Calculated properties

Formula & Space group & Case & Functional & Remark & Result \\
\hline
BaScAsO5 & C2/c & point defect Vac_As⁰, 32-atom supercell & DFT (PBEsol) & - & total magnetic moment per cell 1 μB; largest local spin magnetic moment μ_spin 0.230 μB \\
rhombohedral β-CuCNS & - & point defect Se_N, sublattice concentration 1/13 & r2SCAN meta-GGA & - & total magnetic moment per cell 1 μB; largest local spin magnetic moment μ_spin 0.372 μB \\
wurtzite CdS & P63mc & Ti substituting for Cd, 12.5% Ti & DFT (PBEsol) & doubtful: the moment doesn't fit the electron count, so bands are partly filled on this k-mesh & total magnetic moment per cell 1.833 μB; largest local spin magnetic moment μ_spin 1.212 μB \\
hexagonal InGaO3 & - & point defect Ru_Ga, sublattice concentration 1/6 & r2SCAN+rVV10 & - & total magnetic moment per cell 3.062 μB; largest local spin magnetic moment μ_spin 1.945 μB \\
Ir2HgO6 & P-31m & neutral Ir vacancy, 27-atom cell & DFT (PBEsol) & doubtful: two programs disagree under PBEsol & total magnetic moment per cell 0.001 μB \\
InGaSSe & - & Pb substituting for Ga in a sheet, 1 in 9 & SOGGA & doubtful & total magnetic moment per cell 0.500 μB; largest local spin magnetic moment μ_spin 0.069 μB \\
In3GaTe2Se2 & P3m1 & point defect Bi_Se (site 4 of 4), sublattice concentration 1/12 & SOGGA & doubtful & total magnetic moment per cell 0.332 μB; largest local spin magnetic moment μ_spin 0.046 μB \\
Mg2SiO4 & Fd-3m & point defect Lu_Mg, sublattice concentration 1/8 & r2SCAN+D3(BJ) & - & total magnetic moment per cell 1 μB \\
Hf2PtS4Se2 & P3m1 & point defect As_Se (next to 3 Hf), 12.5% As doping & DD-r2SCANH & doubtful & total magnetic moment per cell 0.000 μB; largest local spin magnetic moment μ_spin 0.000 μB \\
Ga8N7P & Cm & neutral Ga vacancy (site 5 of 6), 32-atom cell & DFT-LDA & doubtful: the moment doesn't fit the electron count, so bands are partly filled on this k-mesh & total magnetic moment per cell 1.443 μB; largest local spin magnetic moment μ_spin 0.187 μB \\
Zn3Si3WO12 & R3 & point defect Ga_Si, sublattice concentration 1/6 & r2SCAN meta-GGA & - & total magnetic moment per cell 1 μB; largest local spin magnetic moment μ_spin 0.542 μB \\
Ca3MgO4 & Cmmm & point defect Ga_Mg, sublattice concentration 1/4 & r2SCAN+D3(BJ)-ATM & - & total magnetic moment per cell 1 μB; largest local spin magnetic moment μ_spin 0.203 μB \\
double perovskite Sr2LuNbO6 & - & point defect Vac_Sr⁰, 40-atom supercell & WC & - & total magnetic moment per cell 2 μB; largest local spin magnetic moment μ_spin 0.188 μB \\
L12 CrPt3 & Pm-3m & point defect Ta_Cr, sublattice concentration 1/8 & DFT-LDA & doubtful & total magnetic moment per cell 18.95 μB \\
CuAsO4 & C2/c & point defect N_O (site 2 of 2), 6.25% N doping & r2SCAN meta-GGA & - & total magnetic moment per cell 1 μB; largest local spin magnetic moment μ_spin 0.722 μB \\
tetragonal scheelite BiVO4 & - & point defect Re_V, sublattice concentration 1/4 & RS-DDH & doubtful & total magnetic moment per cell 0.500 μB; largest local spin magnetic moment μ_spin 0.146 μB \\